Calculated properties

1. gaseous ScCl2(OMe): PBE0-D3(BJ) dipole moment 3.37 D, HOMO energy -8.58 eV, theoretical HOMO-LUMO gap 6.09 eV, zero-point energy 115.1 kJ/mol, standard entropy at 298 K 392 J/(mol K), harmonic wavenumber of the strongest infrared band 1220 cm-1